DFT results

[DFT (r2SCAN)] Ru2NiAl2 (space group I4mm), ε_[001] = -1.2%, uniaxial: mean atomic volume = 12.8 Å³/atom
[MEAM (force field)] MnFeCoNi (space group I-4m2), at 3 GPa: mean atomic volume = 11.4 Å³/atom
[r2SCAN+rVV10] Hf2S2SeTe (space group Pm), Pm ordering, 60% unlike pairs: mean atomic volume = 25.3 Å³/atom
[DFT-PBEsol] Hg7Se5Te2 (space group R3m), (0001) plane strained biaxially by -1.5%: mean atomic volume = 30.1 Å³/atom
[DFT (r2SCAN)] GaNi2Al (space group Fm-3m): mean atomic volume = 11.8 Å³/atom
[DFT-PBEsol] Rh4NiCu (space group P3m1): mean atomic volume = 12.9 Å³/atom
[MACE-MPA-0 (machine-learned potential)] Ta3WB3 (space group R3m), +2.25% uniaxial strain along [0001]: mean atomic volume = 12.9 Å³/atom
[HSE06+D3] NOClF4 (space group I4cm): mean atomic volume = 14.3 Å³/atom
[MACE-MPA-0 (machine-learned potential)] InAlAs2 (space group P3m1): mean atomic volume = 26.4 Å³/atom
[PET-OMat-S (machine-learned potential)] GaAl2BSb4 (space group Imm2): mean atomic volume = 26.9 Å³/atom
[r2SCAN-L] ScPt6Ag (space group P4/mmm), (001) plane strained biaxially by +1.6%: mean atomic volume = 16.3 Å³/atom
[rev-vdW-DF2] Ti4SnS10 (space group C2/m): mean atomic volume = 19.9 Å³/atom
[DFT-PBEsol] Sn2BiTeSe3 (space group C2): mean atomic volume = 29.4 Å³/atom
[EAM (force field)] Cu3Mo13 (space group Amm2): mean atomic volume = 15.3 Å³/atom
[SG4] BaSbAs2 (space group C2/m), P = 1 GPa: mean atomic volume = 27.5 Å³/atom
[BEEF-vdW] Sc4PSe3 (space group I4/mmm): mean atomic volume = 20.4 Å³/atom
[MACE-MPA-0 (machine-learned potential)] Cs2LiYI6 (space group Fm-3m): mean atomic volume = 44.5 Å³/atom
[DFT-PBEsol] In3Al3As4P2 (space group Cm): mean atomic volume = 24.4 Å³/atom
[DFT-PBEsol] HfZrTi2Pd4Cu4Ga4 (space group I-42m), P = 2.5 GPa: mean atomic volume = 14.4 Å³/atom
[MACE-MPA-0 (machine-learned potential)] SrBi2TiO6 (space group R3), at 3 GPa: mean atomic volume = 14.9 Å³/atom
[HSEsol+SOC] CuTi2Te4 (space group C2/m): mean atomic volume = 23.1 Å³/atom
[mBEEF] Sr2ZnPAs (space group Cmc21): mean atomic volume = 26.7 Å³/atom
[PET-OMat-S (machine-learned potential)] Mn2CoPt2Pd3 (space group Amm2): mean atomic volume = 14.6 Å³/atom
[DFT (r2SCAN)] CrWB8 (space group Pmn21), P = 8 GPa: mean atomic volume = 7.8 Å³/atom